Calculated properties

Q: What does r2SCAN give for Na2SO4 (space group C2, no. 5)?
A: The net moment is 0.00 μB/atom.

Q: What does LDA give for Li8AlN (space group P3m1, no. 156) (compare: mixture)?
A: The volume in LDA is 17.21 Å³ per atom and the formation energy in LDA is -0.302 eV per atom.

Q: What does r2SCAN give for LiCaAs (space group Pnma, no. 62)?
A: The hole mass in the heaviest direction is 0.85 mₑ, the holes' distance to the next band at their edge is 0.10 eV, the electrons' least distance to the next band, among the states near their edge is 0.00 eV, the holes' least distance to the next band, among the states near their edge is 0.03 eV and the mean mass of the heavier carrier in r2SCAN is 0.60 mₑ.

Task: estimate the r2SCAN result for KAlO2 (space group Fd-3m).
Answer: net moment 0.00 μB/atom

Q: What does r²SCAN+rVV10 give for Rb2Te7 (space group P4/m, no. 83)?
A: The energy of formation is -0.37 eV/atom.

Task: estimate the PBE result for SrAg5 (space group P6/mmm, no. 191).
Answer: density 7.77 g/cm³, energy above competing phases -32 meV/atom, cohesive energy 2.57 eV/atom and states at Fermi level 0.39 per eV per atom
In the lab, SrAg5 (P6/mmm) shows a density of 8.16 g/cm³ (hexagonal).

Q: What does HSE06 give for Mg4ScPS4 (space group Cm, no. 8)?
A: The computed least direct gap is 1.09 eV, the density is 2.79 g/cm³ and the energy above competing phases is 35 meV/atom.

Task: estimate the r²SCAN with independent particles and G0W0's gap, where absorption reaches 1 per μm result for Ba3In2O6 (space group I4/mmm, no. 139) (remark: by direct transitions alone, 0.62 eV above the indirect gap).
Answer: photon energy at which absorption reaches 1 per μm 3.05 eV